r2SCAN meta-GGA gives BaSrCa₂Zn [P4/mmm] a d ln μ/d ln V of the magnetic moment μ of 0.10 and a hydrostatic bulk modulus of 17.2 GPa. r2SCAN meta-GGA predicts that Ca3FeN3 [P63/m] has a d ln μ/d ln V of the magnetic moment μ of 0.27 and a hydrostatic bulk modulus of 84.0 GPa. r2SCAN meta-GGA gives Zr₂V₃W [R3̄m] a d ln μ/d ln V of the magnetic moment μ of 11.0 and a hydrostatic bulk modulus of 136 GPa. r2SCAN meta-GGA predicts that FeRhPt [Cmcm] has a d ln μ/d ln V of the magnetic moment μ of 0.73 and a hydrostatic bulk modulus of 224 GPa. r2SCAN meta-GGA predicts that Mn₂Rh₃In [Cmmm] has a d ln μ/d ln V of the magnetic moment μ of 0.41 and a hydrostatic bulk modulus of 172 GPa. r2SCAN meta-GGA gives BaMn₃Ge₂ [P6₃/mmc] a d ln μ/d ln V of the magnetic moment μ of 0.46 and a hydrostatic bulk modulus of 56.6 GPa. r2SCAN meta-GGA predicts that CrAu5 [Cmmm] has a d ln μ/d ln V of the magnetic moment μ of 0.15 and a hydrostatic bulk modulus of 143 GPa. r2SCAN meta-GGA predicts that TbCrB₄ [Pbam] (remark: 4f moments left out) has a d ln μ/d ln V of the magnetic moment μ of 2.07 and a hydrostatic bulk modulus of 203 GPa. r2SCAN meta-GGA predicts that cubic antiperovskite Mn₃InN has a d ln μ/d ln V of the magnetic moment μ of 0.70 and a hydrostatic bulk modulus of 102 GPa. r2SCAN meta-GGA predicts that Ag2NiCr3Se8 [R-3m] has a d ln μ/d ln V of the magnetic moment μ of 0.96 and a hydrostatic bulk modulus of 73.5 GPa. r2SCAN meta-GGA gives MgIrCu [Imma] a d ln μ/d ln V of the magnetic moment μ of 1.95 and a hydrostatic bulk modulus of 153 GPa. r2SCAN meta-GGA gives Ti₄Fe₃Rh [P4/mmm] a d ln μ/d ln V of the magnetic moment μ of 5.85 and a hydrostatic bulk modulus of 130 GPa. r2SCAN+U predicts that Ag₃CrF₈ [C222] has a d ln μ/d ln V of the magnetic moment μ of 0.38 and a hydrostatic bulk modulus of 28.4 GPa. r2SCAN meta-GGA predicts that EuFe4Al8 [I4/mmm] has a d ln μ/d ln V of the magnetic moment μ of 0.97 and a hydrostatic bulk modulus of 103 GPa. r2SCAN meta-GGA gives Er2Ti3Si4 [P41212] (remark: 4f moments left out) a d ln μ/d ln V of the magnetic moment μ of 5.04 and a hydrostatic bulk modulus of 121 GPa. r2SCAN meta-GGA gives Mn₂Pd₉Sb [P4/mmm] a d ln μ/d ln V of the magnetic moment μ of 0.27 and a hydrostatic bulk modulus of 162 GPa. r2SCAN meta-GGA predicts that YScSn [I4/mmm] has a d ln μ/d ln V of the magnetic moment μ of 0.55 and a hydrostatic bulk modulus of 67.5 GPa. r2SCAN meta-GGA gives Fe2Co [Cmmm] a d ln μ/d ln V of the magnetic moment μ of 0.41 and a hydrostatic bulk modulus of 198 GPa. r2SCAN meta-GGA gives Mn₃Fe₂ [R3̄m] a d ln μ/d ln V of the magnetic moment μ of 0.68 and a hydrostatic bulk modulus of 92.8 GPa. r2SCAN meta-GGA gives Nb5Mo4Mn [P4/mmm] a d ln μ/d ln V of the magnetic moment μ of 3.28 and a hydrostatic bulk modulus of 190 GPa. r2SCAN meta-GGA predicts that MgMn₃Ru₃P₄ [P6̄m2] has a d ln μ/d ln V of the magnetic moment μ of 1.00 and a hydrostatic bulk modulus of 163 GPa. r2SCAN meta-GGA predicts that La₂Ni₃RhAs₄ [P4̄m2] has a d ln μ/d ln V of the magnetic moment μ of 3.11 and a hydrostatic bulk modulus of 126 GPa. r2SCAN meta-GGA gives Ca₆In₂N [Fm3̄m] a d ln μ/d ln V of the magnetic moment μ of -0.08 and a hydrostatic bulk modulus of 34.7 GPa. r2SCAN meta-GGA gives Mo₃Cr₃Ge₂ [Pmm2] a d ln μ/d ln V of the magnetic moment μ of 3.47 and a hydrostatic bulk modulus of 164 GPa.